{"formula": "Ta2V", "sg": "#139", "xc": "PET-MAD-S 1.6 (machine-learned potential)", "E_form [eV atom⁻¹]": -0.02}
{"formula": "BaTaS3", "sg": "#194", "xc": "DFT-PBE", "remark": "doubtful: it includes the strain energy of another functional's geometry", "E_form [eV atom⁻¹]": -1.49}
{"formula": "VWN2", "sg": "Imm2", "xc": "r2SCAN+SOC", "remark": "doubtful: it includes the strain energy of another functional's geometry", "E_form [eV atom⁻¹]": -0.85}
{"formula": "TiPtSe2Te2", "sg": "#156", "case": "two-dimensional structure, 1 layer", "xc": "rVV10+SOC", "remark": "doubtful: it includes the strain energy of another functional's geometry", "E_form [eV atom⁻¹]": -0.46}
{"formula": "HfZr5N8", "sg": "#166", "xc": "PET-OMat-S (machine-learned potential)", "E_form [eV atom⁻¹]": -1.63}
{"formula": "In5PAs4", "sg": "#8", "xc": "WC", "remark": "doubtful: it includes the strain energy of another functional's geometry", "E_form [eV atom⁻¹]": -0.20}
{"formula": "MgHfAs2", "sg": "#122", "xc": "SevenNet-l3i5 (machine-learned potential)", "E_form [eV atom⁻¹]": -0.51}
{"formula": "TiSnSe4", "sg": "#11", "case": "two-dimensional structure, 1 layer", "xc": "MACE-MPA-0 (machine-learned potential)", "remark": "doubtful: it includes the strain energy of another functional's geometry", "E_form [eV atom⁻¹]": -0.70}
{"formula": "Mg3Cu5", "sg": "#21", "xc": "DFT-PBEsol", "E_form [eV atom⁻¹]": -0.01}
{"formula": "Ge5STe4", "sg": "#8", "xc": "DFT (LDA)", "remark": "doubtful: it includes the strain energy of another functional's geometry", "E_form [eV atom⁻¹]": -0.11}
{"formula": "Na2In3Sn3", "sg": "#47", "xc": "PET-OMat-S (machine-learned potential)", "E_form [eV atom⁻¹]": -0.12}
{"formula": "RbCl", "sg": "Pm-3m", "xc": "PET-OMat-S+D3(BJ) (machine-learned potential)", "E_form [eV atom⁻¹]": -2.18, "experiment": "RbCl (B1, Fm-3m): formation enthalpy -435.4 kJ/mol (298.15 K)"}
{"formula": "Li3Sc", "sg": "Pm-3m", "xc": "DFT-PBEsol", "E_form [eV atom⁻¹]": 0.27}
{"formula": "Zn2GaAl3O8", "sg": "#166", "xc": "MACE-MPA-0+D3(BJ) (machine-learned potential)", "E_form [eV atom⁻¹]": -2.62}
{"formula": "NbSi3C4", "sg": "P3m1", "xc": "PET-OMat-S (machine-learned potential)", "E_form [eV atom⁻¹]": -0.04}
{"formula": "Na2CO3", "sg": "C2/m", "xc": "RPBE+D3", "remark": "doubtful: it includes the strain energy of another functional's geometry", "E_form [eV atom⁻¹]": -1.77, "experiment": "formation enthalpy -1131 kJ/mol, or -1.954 eV/atom (298 K)"}
{"formula": "Pd3Pt2NiSi2Ge", "sg": "Pm", "xc": "revTPSS", "remark": "doubtful: it includes the strain energy of another functional's geometry", "E_form [eV atom⁻¹]": -0.67}
{"formula": "K3SbO4", "sg": "#13", "xc": "DFT-PBEsol", "E_form [eV atom⁻¹]": -1.63}
{"formula": "YScSi3N4O3", "sg": "#35", "xc": "MACE-MPA-0 (machine-learned potential)", "E_form [eV atom⁻¹]": -2.11}
{"formula": "Cd2V2O7", "sg": "C2/m", "xc": "DFT (LDA)", "remark": "doubtful: it includes the strain energy of another functional's geometry", "E_form [eV atom⁻¹]": -2.18}
{"formula": "CuPt-ordered InAlP2", "sg": "#160", "xc": "PBEsol+D3(BJ)", "E_form [eV atom⁻¹]": -0.30}
{"formula": "InGaAl2Se6", "sg": "#6", "xc": "PET-OMat-S (machine-learned potential)", "E_form [eV atom⁻¹]": -0.66}
{"formula": "AlInGa4Se6", "case": "two-dimensional structure", "xc": "PET-OMat-S+D3(BJ) (machine-learned potential)", "E_form [eV atom⁻¹]": -0.50}
{"formula": "InAlGaN3", "sg": "#8", "xc": "r2SCAN+D3(BJ)", "remark": "doubtful: it includes the strain energy of another functional's geometry", "E_form [eV atom⁻¹]": -0.77}